Computed values

At the DFT-r2SCAN level, rhombohedral AsIn2P (space group R-3m, rhombohedral) shows a calculated band gap Eg of 0.00 eV. At the HSEsol level, ZrGeSi4N8 (space group Pm) shows a calculated band gap Eg of 3.84 eV. At the PBE0@PBE level, a freestanding sheet of BiGe2Sb3Te8 (strained +0.75% along both in-plane axes) shows a calculated band gap Eg of 1.20 eV. According to DFT-PBE, a freestanding sheet of Mo3Nb2S12V has a calculated band gap Eg of 0.00 eV. According to WC, a sheet of WS2 has a calculated band gap Eg of 0.00 eV. As measured, O4TaY (phase not stated) has an optical gap of 5.0 eV (luminescence excitation spectrum). At the DFT-PBE level, orthorhombic O4TaY (space group Cmmm, orthorhombic) shows a calculated band gap Eg of 2.81 eV. At the DFT-PBE level, monoclinic CO8Si3 (space group C2/m, monoclinic) (pressurized to 12 GPa) shows a calculated band gap Eg of 3.04 eV. According to DFT-PBEsol, LiScSTe (space group Pmm2) (-1% biaxial strain in the (001) plane) has a calculated band gap Eg of 0.00 eV. According to r2SCAN+D3(BJ), monoclinic Be2STe3Zn2 (space group Cm, monoclinic) has a calculated band gap Eg of 1.75 eV. At the GW (G0W0 from PBE) level, tetragonal BiO2ScTe (space group I4mm, tetragonal) shows a calculated band gap Eg of 1.31 eV. Measurements on SiO2 (phase not stated) find a band gap of 9.0 eV (300 K). According to PBE0, SiO2 (space group P6222) has a calculated band gap Eg of 8.17 eV. In the lab, CdSe (P63mc) shows a band gap of 1.8 eV (0 K). At the PBEsol0 level, wurtzite CdSe (space group P63mc, hexagonal) shows a calculated band gap Eg of 1.93 eV. In the lab, InBO3 (R-3c) shows a band gap of 5.3 eV (calcite type, powder). At the WC level, calcite-type InBO3 (space group R-3c) shows a calculated band gap Eg of 2.88 eV. At the PBE+D3(BJ) level, tetragonal AlCu2GaS4 (space group I-4, tetragonal) shows a calculated band gap Eg of 1.26 eV. Experimentally, O2Ti (I41/amd) has a band gap of 3.2 eV (anatase). At the GLLB-SC level, O2Ti (anatase) shows a calculated band gap Eg of 4.22 eV. According to LAK, rhombohedral C4Hf3NZr2 (space group R3m, rhombohedral) has a calculated band gap Eg of 0.00 eV. At the DFT-HSE06 level, hexagonal AlGaIn2O6 (space group P-6m2, hexagonal) shows a calculated band gap Eg of 3.22 eV. In experiments on CaCl2 (Pnnm), the band gap is 10.5 eV (single crystal, XPS and quantum yield). According to GW (G0W0 from PBE), CaCl2 (space group Fm-3m) has a calculated band gap Eg of 7.38 eV. According to HSE06@PBE, monoclinic AlGa5P6 (space group Cm, monoclinic) (+3% biaxial strain parallel to (001)) has a calculated band gap Eg of 1.77 eV. At the LAK level, monoclinic GaN5Sc2Y2 (space group Cm, monoclinic) (using the Y2Sc2InN5 cell parameters) shows a calculated band gap Eg of 1.47 eV. According to GW (G0W0 from PBE), NaBiF6 (space group Fm-3m) has a calculated band gap Eg of 6.97 eV. According to MS2, monoclinic GeMgO4Sn2 (space group Cm, monoclinic) (pressurized to 2 GPa) has a calculated band gap Eg of 1.08 eV. According to DFT-r2SCAN, PbSiGe2 (space group Pmm2) (+6.75% shear strain between [100] and [001]) has a calculated band gap Eg of 0.00 eV. According to PBE0@PBE, orthorhombic O6Si2Zr (space group C222, orthorhombic) (+4.5% biaxial strain parallel to (001)) has a calculated band gap Eg of 7.29 eV.